First-principles data

* GaAl2Si4As3 (space group R3m): r2SCANh E_f -0.32 eV per atom
* ScNbN2 (space group P21/m): r2SCAN E_f -1.74 eV per atom
* Na2InIrS4 (space group P2/m): r2SCAN E_f -0.96 eV per atom
* chalcopyrite MgSiP2 (space group I-42d): r2SCAN E_f -0.53 eV per atom
* Ni2AlSi3 (space group P-4m2): r2SCAN E_f -0.48 eV per atom
* KTlIn2Te4 (space group I422): r2SCAN+rVV10 E_f -0.68 eV per atom
* orthorhombic CoTe2 (space group Pnnm): r2SCAN E_f -0.17 eV per atom; vs experiment: formation enthalpy -19.5 kcal/mol (measured at 603-723 K, corrected to 298 K with estimated heat capacity change, emf cell)
* MgSnVO3F3 (space group P21): r2SCAN E_f -2.87 eV per atom